With rev-vdW-DF2//r2SCAN+rVV10, we obtain for the etch step *YF3 + HF(g) → *YF3-F + H (on 1 O), where F is shared with Y (HF splitting its H-F bond) on fluorinated bixbyite Y2O3(111), with 9.3 F per nm² (1.94 nm² cell) (remark: not checked against measurements; an adsorbed atom ends beneath the surface; the surface has many forms, and lower ones may exist) an energy of the same dissociation (from the separated reactants to its lowest product found, which may be bonded otherwise than in the equation) of -0.56 eV. Calculations on the etch step *HfF4 + HF(g) → *HfF4-F + H (on 1 O) (HF splitting its H-F bond) on fluorinated monoclinic HfO2(-111), with 18.3 F per nm² (at a site where one Hf atom starts bonded to O at 1.96, O at 1.98, O at 2.22, F at 2.01, F at 2.05, F at 2.14, F at 2.34 Å, 1.31 nm² cell) with r2SCAN+rVV10 (remark: not checked against measurements; an adsorbed atom ends beneath the surface; other bonds change too; the surface is metastable, as it has a lower form) yield an energy of the same dissociation (from the separated reactants to its lowest product found, which may be bonded otherwise than in the equation) of -0.16 eV.